Computed values

| formula | symmetry | case | method | result |
|---|---|---|---|---|
| Y3Ru2Zn | P4/mmm | - | PBEsol+DMFT | largest screened d-shell local moment in the paramagnetic phase 0.076 μB; instantaneous d-shell moment (maximum over sites) 1.452 μB; mass enhancement factor 1.066 |
| CdCrHf₂ | No. 123 | - | PBEsol+DMFT | largest screened d-shell local moment in the paramagnetic phase 0.457 μB; instantaneous d-shell moment (maximum over sites) 1.934 μB; mass enhancement factor 1.213 |
| RhCaO | No. 131 | - | PBEsol+DMFT | largest screened d-shell local moment in the paramagnetic phase 0.262 μB; instantaneous d-shell moment (maximum over sites) 1.158 μB; mass enhancement factor 1.374 |
| AlAuNiZr | No. 164 | - | PBEsol+DMFT | largest screened d-shell local moment in the paramagnetic phase 0.069 μB; instantaneous d-shell moment (maximum over sites) 1.024 μB; mass enhancement factor 1.098 |
| A15 Nb3Pt | Pm-3n | - | PBEsol+DMFT | largest screened d-shell local moment in the paramagnetic phase 0.152 μB; instantaneous d-shell moment (maximum over sites) 1.736 μB; mass enhancement factor 1.128 |
| NiCoPtIr₃ | No. 6 | SL with (m, n) = (1, 1) | PBEsol+DMFT | largest screened d-shell local moment in the paramagnetic phase 1.400 μB; instantaneous d-shell moment (maximum over sites) 1.820 μB; mass enhancement factor 2.093 |
| MoWCoNi | P4/mmm | 2 + 2 superlattice | PBEsol+DMFT | largest screened d-shell local moment in the paramagnetic phase 0.491 μB; instantaneous d-shell moment (maximum over sites) 1.754 μB; mass enhancement factor 1.532 |
| Cu₃PtCo₂ | No. 38 | - | PBEsol+DMFT | largest screened d-shell local moment in the paramagnetic phase 1.257 μB; instantaneous d-shell moment (maximum over sites) 1.721 μB; mass enhancement factor 2.880 |
| MoNbCN | No. 187 | SL with (m, n) = (4, 4) | PBEsol+DMFT | largest screened d-shell local moment in the paramagnetic phase 0.201 μB; instantaneous d-shell moment (maximum over sites) 1.739 μB; mass enhancement factor 1.149 |
| FeHf₆Se₂ | No. 189 | - | PBEsol+DMFT | largest screened d-shell local moment in the paramagnetic phase 0.213 μB; instantaneous d-shell moment (maximum over sites) 1.738 μB; mass enhancement factor 1.076 |
| AlCuCoRu | No. 99 | - | PBEsol+DMFT | largest screened d-shell local moment in the paramagnetic phase 0.507 μB; instantaneous d-shell moment (maximum over sites) 1.496 μB; mass enhancement factor 1.609 |
| AlCo2 | Fd-3m | - | PBEsol+DMFT | largest screened d-shell local moment in the paramagnetic phase 0.365 μB; instantaneous d-shell moment (maximum over sites) 1.469 μB; mass enhancement factor 1.642 |
| Fe3CoAl4 | P4/mmm | - | PBEsol+DMFT | largest screened d-shell local moment in the paramagnetic phase 0.591 μB; instantaneous d-shell moment (maximum over sites) 1.726 μB; mass enhancement factor 1.680 |
| PtIrCo₂Zr₈ | No. 89 | SL with (m, n) = (1, 1) | PBEsol+DMFT | largest screened d-shell local moment in the paramagnetic phase 0.244 μB; instantaneous d-shell moment (maximum over sites) 1.457 μB; mass enhancement factor 1.082 |
| Ni2BiSb | Amm2 | - | PBEsol+DMFT | largest screened d-shell local moment in the paramagnetic phase 0.069 μB; instantaneous d-shell moment (maximum over sites) 0.965 μB; mass enhancement factor 1.282 |
| Rh₃Ir₃Gd₂C₂ | No. 166 | SL with (m, n) = (1, 1) | PBEsol+DMFT | largest screened d-shell local moment in the paramagnetic phase 0.043 μB; instantaneous d-shell moment (maximum over sites) 1.232 μB |